cubic CdS(110) on a Sr2Ta2O7(010) substrate | r2SCAN+rVV10 | work of separation per unit area: 0.829 J/m² | shortest nearest-neighbour distance across the interface: 2.34 angstrom | dipole-induced potential shift at the interface: 1.17 eV
Bi2Te2Se(0001) on a Bi2Te2S(0001) substrate | r2SCAN+rVV10 | work of separation per unit area: 0.298 J/m² | shortest nearest-neighbour distance across the interface: 3.87 angstrom | dipole-induced potential shift at the interface: -0.00352 eV
cubic GaN(110) on a Ca2Si(100) substrate | r2SCAN+rVV10 | work of separation per unit area: 1.84 J/m² | shortest nearest-neighbour distance across the interface: 2.20 angstrom | dipole-induced potential shift at the interface: 2.37 eV
Bi2Se3O10(100) on a BaS3(100) substrate | r2SCAN+rVV10 | work of separation per unit area: 0.407 J/m² | shortest nearest-neighbour distance across the interface: 2.39 angstrom | dipole-induced potential shift at the interface: 0.839 eV
VB2(10-12) on a cubic HfO2(110) substrate | r2SCAN+rVV10 (remark: this method failed a lab check: work of separation) | work of separation per unit area: 2.21 J/m²
Pt(111) on a Hf(0001) substrate, lattice match 2 | r2SCAN+rVV10 | work of separation per unit area: 6.20 J/m² | shortest nearest-neighbour distance across the interface: 2.51 angstrom | contact potential difference Φ(Pt) − Φ(Hf): 1.21 eV
tetragonal GeO2(110) on a CsCl(110) substrate | r2SCAN+rVV10 | work of separation per unit area: 0.472 J/m² | shortest nearest-neighbour distance across the interface: 2.32 angstrom | dipole-induced potential shift at the interface: 2.20 eV
InGaSb2(001) [zincblende (100)] on a Ge(100) substrate | r2SCAN+rVV10 | work of separation per unit area: 1.23 J/m² | shortest nearest-neighbour distance across the interface: 2.43 angstrom | dipole-induced potential shift at the interface: -0.215 eV
Si2CN4(100) on a MnO2(100) substrate | r2SCAN+rVV10 | work of separation per unit area: 1.84 J/m² | shortest nearest-neighbour distance across the interface: 1.66 angstrom | dipole-induced potential shift at the interface: -0.0309 eV
Fm-3m TiN(100) on Fm-3m NaF(100) | r2SCAN+rVV10 (remark: this method failed a lab check: work of separation) | work of separation per unit area: 0.363 J/m²
F-43m GaSb(110) on R-3m KLaTe2(10-11) | r2SCAN+rVV10 | work of separation per unit area: 0.314 J/m² | shortest nearest-neighbour distance across the interface: 2.72 angstrom | dipole-induced potential shift at the interface: 0.988 eV
Pnnm Ti2Se(010) on I4/m Ti4O5(101) | r2SCAN+rVV10 | work of separation per unit area: 2.85 J/m² | shortest nearest-neighbour distance across the interface: 2.18 angstrom | contact potential difference Φ(Ti2Se) − Φ(Ti4O5): 0.354 eV